With rev-vdW-DF2, we obtain for BOC(CF3)(CHC(CF3)(O)) on Ir(100) a Bader charge on the adsorbate (net) of -0.51 e, an adsorption-induced work function change at a coverage of one adsorbate per 1.86 nm² of 0.19 eV and a wavenumber of the stiffest harmonic adsorbate mode of 3046 cm⁻¹.